Computed values

r2SCAN+rVV10 run on a-Hf0.35Al0.33Si0.32O1.84 (remark: a learned potential made the glass) finished: density ρ = 5.314 g/cm³, Young's modulus of elasticity = 119.416 GPa, mean number of nearest neighbours around a cation = 4.977, mean bond length ⟨d⟩ = 1.889 Å, ΔE_form = -3.286 eV/atom
HSE06 run on amorphous germanium-oxygen (33.3 at.% Ge and 66.7 at.% O), missing O atom (v_O), mean across sites (remark: this method failed its lab check; a learned potential made the glass) finished: defect U_eff, charge state +1 = -0.67 eV, defect U_eff, charge state 0 = 3.16 eV, defect U_eff, charge state -1 = -0.66 eV
r2SCAN+rVV10 run on a-Zr0.53Ti0.47Ox (remark: a learned potential made the glass) finished: specific heat capacity in the harmonic approximation at 500 K = 0.644 J/(g K), specific heat capacity in the harmonic approximation at 600 K = 0.667 J/(g K)
r2SCAN+rVV10 run on amorphous Si77Zr23 oxide (remark: a learned potential made the glass) finished: electronic dielectric constant εel = 2.58, static dielectric constant κ = 6.15
r2SCAN+rVV10 run on a-Te0.54Ge0.34Sb0.12 (remark: a learned potential made the glass) finished: average Z*(Ge) = 2.04 e, average Z*(Sb) = 2.86 e, average Z*(Te) = -2.05 e
r2SCAN+rVV10 run on amorphous Zr50Ti30La20 oxide (remark: a learned potential made the glass) finished: density ρ = 5.30 g/cm³
r2SCAN+rVV10 run on amorphous Ta53Nb47 oxide (remark: a learned potential made the glass; the cells have voids) finished: Cahill minimum lattice thermal conductivity at 300 K = 0.71 W m⁻¹ K⁻¹, Cahill–Pohl κ_min in the high-temperature limit = 0.76 W m⁻¹ K⁻¹, longitudinal sound velocity = 3.97 km s⁻¹, transverse speed of sound = 2.20 km s⁻¹
r2SCAN with HSE06's shift run on a-Al0.63Y0.2Zr0.17O1.59 (remark: a learned potential made the glass) finished: calculated E_Tauc = 5.654 eV, RI at 633 nm = 1.850